Calculated properties

Compound & Symmetry & System & Method & Remark & Substitution energy [eV] \\
\hline
Cu$_{3}$Se$_{2}$ & Cmm2, no. 35 & substitutional bromine on the selenium site (8-fold site), 1 in 12 & DFT-r2SCAN & doubtful: it includes the strain energy of another functional's geometry & -0.1 \\
AlNZr$_{2}$ MAX phase & - & substitutional tin on the aluminum site, 1 in 8 & SevenNet-0 (machine-learned potential) & - & -0.3 \\
ordered Hf$_{0.25}$Zr$_{0.25}$Ti$_{0.5}$N & I$\bar{4}$m2, no. 119 & substitutional bismuth on the titanium site (site 2 of 2), 1 in 8 & WC & doubtful: it includes the strain energy of another functional's geometry & 8.1 \\
MoWSe4 & P-3m1 & Sb substituting for W, 1 in 6 & MACE-MPA-0+D3(BJ) (machine-learned potential) & - & 3.7 \\
C15 HfMo$_{2}$ & - & substitutional niobium on the hafnium site, 1 in 8 & DFT-r2SCAN & doubtful: it includes the strain energy of another functional's geometry & 0.6 \\
ordered Rb$_{0.5}$K$_{0.5}$Cl & P4/mmm, no. 123 & substitutional strontium on the potassium site, 1 in 8 & DFT (LDA) & - & 0.9 \\
H$_{4}$Li$_{4}$Rh & I4/m, no. 87 & substitutional palladium on the rhodium site, 1 in 4 & DFT-PBEsol & - & 0.3 \\
3R-GaSe & - & substitutional bismuth on the selenium site (site 2 of 2), 1 in 14 & PBE+D3(BJ) & - & 2.0 \\
ordered Hf$_{1.5}$Ti$_{0.5}$N & Cc, no. 9 & substitutional bismuth on the titanium site, 1 in 6 & DFT-r2SCAN & doubtful: it includes the strain energy of another functional's geometry & 4.0 \\
GaSb & - & substitutional tin on the gallium site, 1 in 16 & PW91 & doubtful: it includes the strain energy of another functional's geometry & 0.6 \\
N$_{3}$Ti$_{2}$V & I4/mmm, no. 139 & substitutional iron on the vanadium site, 1 in 5 & BLYP & doubtful: it includes the strain energy of another functional's geometry & 1.8 \\
ordered Sn$_{0.25}$Si$_{1.25}$Ge$_{0.5}$C & R3, no. 146 & substitutional arsenic on the germanium site (next to 3 Si and 1 Sn), 1 in 4 & DFT-r2SCAN & - & -0.2 \\
ordered In$_{0.5}$Ga$_{0.5}$P & Cm, no. 8 & substitutional arsenic on the phosphorus site (site 2 of 6), 1 in 18 & DFT-PBEsol & - & 0.2 \\
CHf & I4/mmm, no. 139 & substitutional oxygen on the carbon site, under +1% of biaxial strain in the (001) plane, 1 in 16 & DFT-PBEsol & doubtful & -4.4 \\
CSnTi$_{2}$ MAX phase & P6$_{3}$/mmc, no. 194 & substitutional lead on the tin site, 1 in 8 & DFT-PBE & - & 0.7 \\
HfO$_{4}$Sn & Cmmm, no. 65 & substitutional fluorine on the oxygen site (next to 2 Hf and 1 Sn), 1 in 16 & DFT-PBE & - & 0.5 \\
ordered Sn$_{0.5}$Si$_{0.5}$C & P3m1, no. 156 & substitutional phosphorus on the silicon site (site 1 of 2), 1 in 8 & DFT-PBEsol & doubtful & 1.8 \\
ordered Ti$_{0.5}$Zr$_{0.5}$N & R$\bar{3}$m, no. 166 & substitutional oxygen on the nitrogen site, 1 in 14 & SevenNet-l3i5 (machine-learned potential) & - & -1.4 \\
ordered KTa$_{0.5}$Nb$_{0.5}$O$_{3}$ & R3m, no. 160 & substitutional titanium on the niobium site, 1 in 4 & r²SCAN+rVV10 & doubtful: it includes the strain energy of another functional's geometry & 1.7 \\
GeMoSi & I4mm, no. 107 & substitutional gallium on the germanium site, 1 in 9 & PET-OMat-S (machine-learned potential) & - & -0.1 \\
ordered In$_{0.25}$Ga$_{0.75}$N & P3m1, no. 156 & substitutional lead on the gallium site (site 1 of 3), 1 in 12 & vdW-DF-cx & doubtful: it includes the strain energy of another functional's geometry & 3.7 \\
Sr2PdO3 & Immm & Au substituting for Pd, 1 in 5 & LAK & doubtful: it includes the strain energy of another functional's geometry & 1.5 \\
InN$_{4}$Sc$_{2}$Y & I4/mmm, no. 139 & substitutional hafnium on the scandium site, 1 in 8 & DFT-r2SCAN & doubtful & 0.3 \\
ordered Sb$_{2}$Se$_{1.5}$Te$_{1.5}$ & P$\bar{1}$, no. 2 & substitutional lead on the antimony site (site 2 of 2), 1 in 12 & rev-vdW-DF2 & doubtful & -0.3 \\
TaRuCoAl & P4mm & Ni substituting for Ru, 1 in 8 & PET-OMat-S (machine-learned potential) & - & 0.9 \\
Ge & - & substitutional boron, 1 in 32 & DFT (LDA) & - & 0.8 \\
Ba$_{3}$Nb$_{2}$O$_{9}$Sr & P$\bar{3}$m1, no. 164 & substitutional tantalum on the niobium site, 1 in 4 & MACE-MPA-0+D3(BJ) (machine-learned potential) & - & -1.2 \\
Se & P3$_{1}$21, no. 152 & substitutional arsenic, 1 in 27 & r²SCAN+D3(BJ) & doubtful: it includes the strain energy of another functional's geometry & 0.5 \\
ordered InP$_{0.5}$As$_{0.5}$ & Pmn2$_{1}$, no. 31 & substitutional silicon on the arsenic site, 1 in 8 & AM05 & doubtful: it includes the strain energy of another functional's geometry & 1.5 \\
HfTi2C3 & P-3m1 & Sc substituting for Hf, 1 in 4 & MACE-MPA-0 (machine-learned potential) & - & 1.0 \\
Si$_{11}$Sn & P3m1, no. 156 & substitutional antimony on the silicon site (site 7 of 11), 1 in 44 & MACE-MPA-0 (machine-learned potential) & - & 0.5 \\
Ga2PSb & P3m1 & Mg substituting for Ga (next to 3 P and 1 Sb), 1 in 18 & PET-OMat-S (machine-learned potential) & - & -0.6 \\